Q: What does r2SCAN give for rhombohedral Ca2Ni16In (#160)?
A: The formation energy is -0.05 eV atom⁻¹.

Q: What does r2SCAN give for monoclinic PbZr(PO4)2 (#12)?
A: The formation energy is -2.65 eV atom⁻¹.

Task: estimate the r²SCAN+rVV10 result for Ca2PbMgBr8 (P2/m).
Answer: formation energy -1.80 eV atom⁻¹

Task: estimate the r2SCAN result for tetragonal BaPd4In4 (#87).
Answer: formation energy -0.55 eV atom⁻¹